## InNb15 (space group Pm-3m, #221), neutral point defect V(Nb) (site 2 of 4), 32-atom cell
r²SCAN results
density of states within about 0.4 eV of the Fermi level: 1.047 states/eV per atom

## N6TiY5 (space group C2/m, #12), point defect O(N) (site 1 of 2), 1 in 18
r²SCAN results
density of states within about 0.4 eV of the Fermi level: 0.206 states/eV per atom

## C4Mo3N2Ta3 (space group P2, #3)
optB88-vdW results
density of states within about 0.4 eV of the Fermi level: 0.351 states/eV per atom

## CuMg2Y2 (space group C2/c, #15), neutral point defect V(Mg), 30-atom cell
HSE results
density of states within about 0.4 eV of the Fermi level: 0.665 states/eV per atom